Calculated properties

1. InAlP2 (P-4m2) with Zn on 6.25% of the In sites (6.8×10²⁰ cm⁻³), ordered alloy, periodic array of neutral dopants, at the undoped r2SCAN lattice, no spin-orbit coupling: r²SCAN (remark: the same calculation in HSE06 missed its lab check) calculated change in the band gap (undoped host with as many holes in jellium) 0.028 eV, optical effective mass (undoped host with as many holes in jellium) 0.666 m_e, unscreened plasma energy (undoped host with as many holes in jellium) 1.19 eV
2. ZnSe:P (F-43m, [P] = 1.4×10²¹ cm⁻³, 6.25% of the Se sublattice), periodic array of neutral dopants, at the undoped r2SCAN lattice, no spin-orbit coupling: TASK on r²SCAN geometries (remark: the same calculation in HSE06 missed its lab check) calculated change in the band gap (undoped host with as many holes in jellium) 0.046 eV, rise of the absorption edge (undoped host with as many holes in jellium) 0.470 eV, optical effective mass (undoped host with as many holes in jellium) 0.723 m_e, unscreened plasma energy (undoped host with as many holes in jellium) 1.62 eV
3. ZnTe:Cl (F-43m, [Cl] = 1.1×10²¹ cm⁻³, 6.25% of the Te sublattice), periodic array of neutral dopants, at the undoped r2SCAN+rVV10 lattice, no spin-orbit coupling: HSE06 on r²SCAN geometries (remark: this method missed its lab check) calculated change in the band gap (undoped host with as many electrons in jellium) -0.024 eV
4. γ-InSe (R3m) with As on 6.25% of the Se sites (1.1×10²¹ cm⁻³), bulk layered crystal, periodic array of neutral dopants, site beside 3 In (in its layer's lower half, along z), at the undoped r2SCAN+rVV10 lattice, site symmetry 3m, no spin-orbit coupling: HSE06 on r²SCAN+rVV10 geometries (remark: this method missed its lab check; another form is close in energy, and other methods may prefer it) calculated change in the band gap (undoped host with as many holes in jellium) -0.054 eV, rise of the absorption edge (undoped host with as many holes in jellium) 0.900 eV, optical effective mass (undoped host with as many holes in jellium) 0.616 m_e, unscreened plasma energy (undoped host with as many holes in jellium) 1.54 eV